- CsNa3Th2F12 (R3), metal: Na: r2SCAN meta-GGA lower limit of the electrochemical stability window vs. Na 0.22 V, first-step Na uptake capacity 120 mAh/g, oxidative decomposition voltage relative to sodium metal 6.02 V, Qox (first step, Na extraction) 27 mAh/g
- Na2CdSe2 (Pbcn), metal: Na: r2SCAN meta-GGA lower limit of the electrochemical stability window vs. Na 1.08 V, first-step Na uptake capacity 94 mAh/g, oxidative decomposition voltage relative to sodium metal 1.81 V, Qox (first step, Na extraction) 28 mAh/g
- Na3BO3 (P-1), metal: Na: r2SCAN meta-GGA lower limit of the electrochemical stability window vs. Na 0.00 V, first-step Na uptake capacity 0 mAh/g, oxidative decomposition voltage relative to sodium metal 2.54 V, Qox (first step, Na extraction) 157 mAh/g